Simulation summary

rhombohedral SrCaNF (R3m) was studied in DFT-r2SCAN, where its energy of formation equals -2.1 eV/atom.
Within DFT (LDA), cubic OsSrCs2O6 (Fm-3m) (remark: doubtful: it includes the strain energy of another functional's geometry) is found to have an energy of formation of -2.0 eV/atom.
rhombohedral Ga4AsBi3 (R3m) was studied in rVV10 (remark: doubtful: it includes the strain energy of another functional's geometry), where its energy of formation equals 0.0 eV/atom.
rhombohedral CsSr2NaCl6 (R3) was studied in BLYP, where its energy of formation equals -2.5 eV/atom.